{"formula": "NiSi", "sg": "#62", "case": "pair of nitrogen atoms substituting for nickel in off-center positions, MnP type structure, 96-site supercell, 3.50 Å apart, on lattice sites 2.69 Å apart, sharing no host neighbours, each N beside 3 Si and 1 Ni", "xc": "RPBE on rescaled r2SCAN geometries", "remark": "not checked against measurements; may include binding to the vacancy beside N; the interaction reaches far, so further shells and periodic images may matter", "binding energy of the complex (positive if association is favoured) [eV]": -0.078}
{"formula": "Mo", "sg": "#229", "case": "substitutional-interstitial Si-H pair (Si on the Mo site), 108-atom host supercell", "xc": "RPBE on rescaled r2SCAN geometries", "remark": "not checked against measurements", "Eb of the most stable configuration found (Eb > 0 for attraction) [eV]": 0.039}
{"formula": "Zn single atom on defective free-standing 1H-WSe₂ monolayer with a seven-atom vacancy (1 W + its 6 Se neighbours)", "xc": "r2SCAN+rVV10", "remark": "this method missed its lab check; the empty opening is metastable", "E_sheet + E_free atom − E_sheet+atom at the most stable site [eV]": 3.52, "energy relative to bulk Zn at its deepest site [eV]": -1.84, "lowest-energy-site energy with respect to an adatom on the pristine monolayer [eV]": -3.34}
{"formula": "lone Br atom on free-standing monolayer h-BN with one B vacancy whose 3 bordering atoms are exchanged for O", "xc": "r2SCAN+rVV10", "remark": "barely checked against measurements", "BE at the most stable site (vs. gas-phase atom, positive if bound) [eV]": 0.52, "relative energy at the most stable site, ½ Br₂ reference [eV]": 0.64, "relative stability vs an adatom on the pristine sheet at the deepest site (negative = more stable) [eV]": 0.00}
{"formula": "Al", "sg": "#225", "case": "substitutional-interstitial Co-N pair (Co on the Al site), 108-site cell, d_pair = 4.30 Å, 1 host neighbor in common, CN(N–Al) = 4", "xc": "PBEsol on rescaled r2SCAN geometries", "remark": "not checked against measurements; may not be converged with the k-mesh", "binding energy of the complex (positive if association is favoured) [eV]": 0.023}
{"formula": "Ca adatom on free-standing 1H-MoSe₂ monolayer with a Mo monovacancy", "xc": "RPBE on r2SCAN+rVV10 geometries", "remark": "the same calculation in r2SCAN+rVV10 missed its lab check", "E_sheet + E_free atom − E_sheet+atom at the most stable site [eV]": 4.92, "transition-state energy for penetration relative to the free atom [eV]": -2.95, "lowest-energy-site energy with respect to an adatom on the pristine monolayer [eV]": -4.48, "energy at the through-sheet saddle point with respect to an adatom on the defect-free sheet [eV]": -2.51}
{"formula": "Ir", "sg": "#225", "case": "substitutional-interstitial Ti-H pair (Ti on the Ir site), 108-site supercell, pair separation 1.85 Å, 3 common host neighbors, H coordinated by 3 Ir", "xc": "RPBE on rescaled r2SCAN geometries", "remark": "not checked against measurements", "binding energy of the complex (positive if association is favoured) [eV]": 0.010}
{"formula": "Rh", "sg": "Fm-3m", "case": "Al-N pair (Al on Rh's site and interstitial N), 108-site supercell, 2.08 Å apart, sharing 4 host neighbours, N beside 5 Rh", "xc": "RPBE on rescaled r2SCAN geometries", "remark": "not checked against measurements", "binding energy of the complex (positive if association is favoured) [eV]": -0.121}